harmonic transition-state theory on r2SCAN+rVV10//rev-vdW-DF2 run on reaction Al(CH3CH(CH2)CH3)(Cp)* → Al(CH3CH(CH2)CH3)* + (Cp)* on Al-terminated Al3Ta(110) (remark: the same calculation in rev-vdW-DF2 missed its lab check on barriers) finished: log10 of the forward rate constant in s⁻¹ (200 °C) = 6.3, log10 of the forward rate constant in s⁻¹ (300 °C) = 7.4, log10 of the forward rate constant in s⁻¹ (400 °C) = 8.2, log10 of the backward rate constant in s⁻¹ (300 °C, per site at unit coverages) = 7.9